1. zinc-blende GeSi (F-43m), interstitial Cr, ordered model, charge +1, 5 unpaired electrons, no free-carrier scattering: HSE06 (partly with r²SCAN force constants) + T-matrix and Boltzmann transport (remark: the same calculation in r2SCAN missed its lab check on dopants that give free carriers; leaves out scattering by the defect's spin or reorientation; the real, disordered material conducts heat much less well) n_defect for a 10% reduction in κ_L at 300 K 6.4e+18 cm^-3, n_defect for a 50% reduction in κ_L at 300 K 9.8e+19 cm^-3
2. MgO, Fe in an interstitial position, charge state +3, 5 unpaired electrons, free-carrier scattering neglected: PBEsol (partly with r²SCAN force constants) + T-matrix and Boltzmann transport (remark: the same calculation in r2SCAN missed its lab check on dopants that give free carriers; the defect's scattering is probably a little low; leaves out scattering by the defect's spin or reorientation) n_defect for a 10% reduction in κ_L at 300 K 8.8e+18 cm^-3, n_defect for a 50% reduction in κ_L at 300 K 1.2e+20 cm^-3
3. monoclinic HfO2 (P21/c), Mg on Hf's site, charge +1, 1 unpaired electron, no free-carrier scattering, averaged over directions: r²SCAN + T-matrix and Boltzmann transport (remark: this method missed its lab check on dopants that give free carriers; the defect's scattering is probably a little low; leaves out scattering by the defect's spin or reorientation; the host's anharmonic force constants fit less well than usual; rough, as a distortion around the defect is nearly unstable) n_defect for a 10% reduction in κ_L at 300 K 1.6e+19 cm^-3, n_defect for a 50% reduction in κ_L at 300 K 2.5e+20 cm^-3
4. ZnInGaO4 (R3m), Pb on In's site, ordered model, charge +1, no free-carrier scattering, averaged over directions: HSE06 (partly with r²SCAN force constants) + T-matrix and Boltzmann transport (remark: the same calculation in r2SCAN missed its lab check on dopants that give free carriers; the defect's scattering is probably a little low; the real, disordered material conducts heat much less well) n_defect for a 10% reduction in κ_L at 300 K 7.6e+19 cm^-3
5. tetragonal rutile O2Sn, Be replacing Sn, orientational average, Be in an off-center position, net defect charge -2, free-carrier scattering omitted: r²SCAN + T-matrix and Boltzmann transport (remark: this method missed its lab check on dopants that give free carriers; the defect's scattering is probably a little low) n_defect for a 10% reduction in κ_L at 300 K 1.2e+19 cm^-3, n_defect for a 50% reduction in κ_L at 300 K 1.6e+20 cm^-3
6. 4H-CSi, Co in an interstitial position, 4H, q = +1, S = 2/2, phonon–free-carrier scattering neglected, isotropic average: HSE06 (partly with r²SCAN force constants) + T-matrix and Boltzmann transport (remark: the same calculation in r2SCAN missed its lab check on dopants that give free carriers; the defect's scattering is probably a little low; leaves out scattering by the defect's spin or reorientation) n_defect for a 10% reduction in κ_L at 300 K 3.4e+18 cm^-3, n_defect for a 50% reduction in κ_L at 300 K 6.7e+19 cm^-3
7. β-N4Si3 (P6_3/m), Se replacing N, N site at Wyckoff 2c (3-fold axis), q = -1, without phonon–carrier scattering, orientational average: r²SCAN + T-matrix and Boltzmann transport (remark: this method missed its lab check on dopants that give free carriers; the defect's scattering is probably a little low; may not be converged in the phonon mesh; this method makes the pure crystal's conductivity far too high; a defect's relative effect may be much too large) n_defect for a 10% reduction in κ_L at 300 K 2.8e+18 cm^-3, n_defect for a 50% reduction in κ_L at 300 K 4.4e+19 cm^-3
8. BN (F-43m), Mg in an interstitial position, charge state q = 0: PBEsol (partly with r²SCAN force constants) + T-matrix and Boltzmann transport (remark: the same calculation in r2SCAN missed its lab check; from a small supercell, whose images affect the defect strongly) n_defect for a 10% reduction in κ_L at 300 K 2.2e+18 cm^-3, n_defect for a 50% reduction in κ_L at 300 K 3e+19 cm^-3
9. beta-Ga2O3 (C2/m), Sr replacing Ga, octahedral Ga site, -1 charge state, free-carrier scattering neglected, directionally averaged: HSE06 (partly with r²SCAN force constants) + T-matrix and Boltzmann transport (remark: the same calculation in r2SCAN missed its lab check on dopants that give free carriers; the defect's scattering is probably a little low) n_defect for a 10% reduction in κ_L at 300 K 3.1e+19 cm^-3, n_defect for a 50% reduction in κ_L at 300 K 6.6e+20 cm^-3
10. baddeleyite (O2Zr), C replacing O, defect of charge -2 on a 3-coordinated O site, orientation average, excluding phonon scattering by free carriers: HSE06 (partly with r²SCAN force constants) + T-matrix and Boltzmann transport (remark: the same calculation in r2SCAN missed its lab check on dopants that give free carriers; the defect's scattering is probably a little low; the host's anharmonic force constants fit less well than usual) n_defect for a 10% reduction in κ_L at 300 K 6.5e+19 cm^-3
11. C (Fd-3m), interstitial Ni, charge +1, 1 unpaired electron, no free-carrier scattering: r²SCAN + T-matrix and Boltzmann transport (remark: this method missed its lab check on dopants that give free carriers; leaves out scattering by the defect's spin or reorientation; may not be converged in the phonon mesh; rough, as its electronic state depends on the k-points; rough, as an atom is too loosely held to be harmonic) n_defect for a 10% reduction in κ_L at 300 K 8.2e+17 cm^-3, n_defect for a 50% reduction in κ_L at 300 K 1e+19 cm^-3
12. cubic AsB (F-43m), Mo in an interstitial position, charge state q = 0: r²SCAN + T-matrix and Boltzmann transport (remark: this method missed its lab check) n_defect for a 10% reduction in κ_L at 300 K 2.1e+17 cm^-3, n_defect for a 50% reduction in κ_L at 300 K 2.2e+18 cm^-3
13. AlSb, Hf replacing Al, +1 charge state, excluding phonon scattering by free carriers: PBEsol (partly with r²SCAN force constants) + T-matrix and Boltzmann transport (remark: the same calculation in r2SCAN missed its lab check on dopants that give free carriers; the defect's scattering is probably a little low) n_defect for a 10% reduction in κ_L at 300 K 1.8e+18 cm^-3, n_defect for a 50% reduction in κ_L at 300 K 4.3e+19 cm^-3
14. TeZn, V_Te, +2 charge state, excluding phonon scattering by free carriers: HSE06 (partly with r²SCAN force constants) + T-matrix and Boltzmann transport (remark: the same calculation in r2SCAN missed its lab check on dopants that give free carriers; the defect's scattering is probably a little low; a lower structure may have been missed; this charge state may not be the stable one) n_defect for a 10% reduction in κ_L at 300 K 3.4e+18 cm^-3, n_defect for a 50% reduction in κ_L at 300 K 4.4e+19 cm^-3